Simulation summary

[rigid-ion Morse (force field)] tetragonal strontium zirconium oxide, uniaxial strain ε = +1.6% along [001]: energy relative to the unstrained cell = 3.977 meV/atom, uniaxial stress, positive in tension = 5.463 GPa
[PET-OMat-S (machine-learned potential)] MgFeO2 in R-3m, +1.6% biaxial strain in the (0001) plane: energy relative to the unstrained cell = 4.580 meV/atom, mean in-plane stress, positive in tension = 4.519 GPa
[EAM (force field)] D023 ZrAl3 in I4/mmm, +4.5% biaxial strain in the (001) plane, other dimensions held: energy relative to the unstrained cell = 23.84 meV/atom, mean in-plane stress, positive in tension = 3.367 GPa
[GGA-PBEsol] Cs2IBr in Fm-3m, ε_biax = +1.6% in the (001) plane, all other strains zero: energy relative to the unstrained cell = 2.086 meV/atom, mean in-plane stress, positive in tension = 0.507 GPa
[PET-OMAD-S+D3(BJ) (machine-learned potential)] NaLiH2 in P4/mmm, biaxial ε∥ = -2%, (001) plane: energy relative to the unstrained cell = 2.309 meV/atom, mean in-plane stress, positive in tension = -1.937 GPa
[GGA-PBEsol] Rb2NiF6 (rubidium hexafluoronickelate(IV)) in Fm-3m, biaxial ε∥ = +2%, (001) plane: energy relative to the unstrained cell = 0.704 meV/atom, mean in-plane stress, positive in tension = 0.650 GPa
[optB88-vdW] GaN (gallium(III) nitride), uniaxial strain ε = -1.2% along [1-100]: energy relative to the unstrained cell = 1.446 meV/atom, uniaxial stress, positive in tension = -3.332 GPa
[PBE+D3] luzonite-type In3GaAs4 in P-43m, biaxial ε∥ = -1.5%, (001) plane: energy relative to the unstrained cell = 2.930 meV/atom, mean in-plane stress, positive in tension = -1.170 GPa
[GGA-PBEsol] In7Te10 in R32, biaxial ε∥ = -2.4%, (11-20) plane: energy relative to the unstrained cell = 5.280 meV/atom, mean in-plane stress, positive in tension = -1.036 GPa
[GGA-PBE] HfZrO4 in P-4m2, +1.6% uniaxial strain along [110]: energy relative to the unstrained cell = 3.490 meV/atom, uniaxial stress, positive in tension = 6.413 GPa
[GGA-PBEsol] HfSn3Se8, two-dimensional (2D) nanosheet, in-plane strain: +1%, biaxial: energy relative to the unstrained cell = 1.810 meV/atom, mean in-plane stress, positive in tension = 0.738 N/m
[MACE-MPA-0 (machine-learned potential)] NbVO5 in Cm, ε_biax = +2.4% in the (010) plane, all other strains zero: energy relative to the unstrained cell = 11.22 meV/atom, mean in-plane stress, positive in tension = 5.031 GPa
[r²SCAN] GaAl2As3 in P3m1, ε_biax = +2.4% in the (0001) plane, all other strains zero: energy relative to the unstrained cell = 14.66 meV/atom, mean in-plane stress, positive in tension = 4.085 GPa
[SevenNet-0 (machine-learned potential)] MnCo3 in R-3m, biaxial ε∥ = -0.5%, (0001) plane: energy relative to the unstrained cell = 0.664 meV/atom, mean in-plane stress, positive in tension = -2.166 GPa
[MACE-MPA-0 (machine-learned potential)] BaSrTi2O6 in Fm-3m, +1.5% biaxial strain in the (001) plane: energy relative to the unstrained cell = 5.554 meV/atom, mean in-plane stress, positive in tension = 4.535 GPa
[DFT-LDA] CaMg2Sb2 in P-3m1, ε_biax = +2.4% in the (10-10) plane, all other strains zero: energy relative to the unstrained cell = 10.19 meV/atom, mean in-plane stress, positive in tension = 2.390 GPa
[rSCAN] GaAlP2 in P-4m2, +1.5% biaxial strain in the (001) plane, other dimensions held: energy relative to the unstrained cell = 5.805 meV/atom, mean in-plane stress, positive in tension = 2.934 GPa
[PET-OMAD-S (machine-learned potential)] Ba4HfZr3O12 in Im-3m, biaxial ε∥ = -1%, (001) plane: energy relative to the unstrained cell = 3.273 meV/atom, mean in-plane stress, positive in tension = -3.673 GPa
[Vashishta (force field)] high quartz (silicon dioxide), biaxial ε∥ = -1.5%, (10-10) plane: energy relative to the unstrained cell = 1.860 meV/atom, mean in-plane stress, positive in tension = -1.522 GPa
[GGA-PBE] Hg2ZnTe3 in Imm2, uniaxial strain ε = +1% along [010]: energy relative to the unstrained cell = 0.432 meV/atom, uniaxial stress, positive in tension = 0.425 GPa
[DFT-LDA] wurtzite AlSb in P63mc, +2.25% shear strain between [11-20] and [0001]: energy relative to the unstrained cell = 1.134 meV/atom, shear stress = 0.569 GPa
[r²SCAN] ZrSi2O6 in C222, biaxial ε∥ = +3.6%, (001) plane: energy relative to the unstrained cell = 13.67 meV/atom, mean in-plane stress, positive in tension = 3.683 GPa
[MS2] WSeTe, sheet, +1% biaxial strain in its plane: energy relative to the unstrained cell = 2.608 meV/atom, mean in-plane stress, positive in tension = 1.283 N/m
[PET-MAD-S 1.6 (machine-learned potential)] HfZrSi2O8 in I-4m2, uniaxial strain ε = -2.4% along [100]: energy relative to the unstrained cell = 7.758 meV/atom, uniaxial stress, positive in tension = -9.749 GPa
[GGA-PBEsol] ZrSnS4, two-dimensional (2D) nanosheet, uniaxially strained in-plane by +3%, normal to a shortest lattice vector, remaining dimensions unchanged: energy relative to the unstrained cell = 5.859 meV/atom, uniaxial stress, positive in tension = 1.634 N/m
[GGA-PBEsol] chalcopyrite copper indium selenide, -3% uniaxial deformation along [001], cell otherwise fixed: energy relative to the unstrained cell = 5.918 meV/atom, uniaxial stress, positive in tension = -2.547 GPa
[PET-OMat-S (machine-learned potential)] Pd2CoNiO4 in P2/m, -4.5% uniaxial strain along [001]: energy relative to the unstrained cell = 21.44 meV/atom, uniaxial stress, positive in tension = -12.43 GPa
[GGA-PBEsol] ZrTi3O8 in Cm, +1% uniaxial strain along [100]: energy relative to the unstrained cell = 0.311 meV/atom, uniaxial stress, positive in tension = 0.984 GPa
[GGA-PBEsol] SnSi6C7 in R3m, uniaxial strain ε = +1.5% along [1-100]: energy relative to the unstrained cell = 3.089 meV/atom, uniaxial stress, positive in tension = 5.996 GPa
[PET-OMAD-S (machine-learned potential)] high-temperature clinoenstatite (MgSiO3) in C2/c, +2% uniaxial strain along [010]: energy relative to the unstrained cell = 1.571 meV/atom, uniaxial stress, positive in tension = 2.307 GPa
[WC] In2AlP2Sb in Imm2, ε_biax = -3% in the (001) plane, all other strains zero: energy relative to the unstrained cell = 22.13 meV/atom, mean in-plane stress, positive in tension = -4.710 GPa
[GGA-PBE] Y4Pd4AlBi in P4/m, uniaxial strain ε = +3% along [100] (remark: doubtful): energy relative to the unstrained cell = 4.772 meV/atom